Calculated properties

- TiB2 (titanium diboride) (P6/mmm, #191), Fe-for-B substitution: optB86b-vdW on r2SCAN geometries magnetic moment of Fe 0 μB